Simulation summary

| formula | functional | remark | vacancy-mediated migration barrier of substitutional Li on Rh sites along [001], as an Li–vacancy pair [eV] | vacancy-mediated migration barrier of substitutional Li on Rh sites along [13̄0], as an Li–vacancy pair [eV] |
|---|---|---|---|---|
| grain boundary diffusion of Li along the Σ5 (310)[001] symmetric tilt grain boundary in fcc Rh | RPBE | the same calculation in r2SCAN missed its lab check | 1.06 | 1.10 |